First-principles data

With r2SCAN meta-GGA, we obtain for strontium-site magnesium (6-fold site) in Sr3SiO5 (tristrontium silicate) in P4/ncc, no. 130 (1 in 12) a ΔE_sub of 1.5 eV.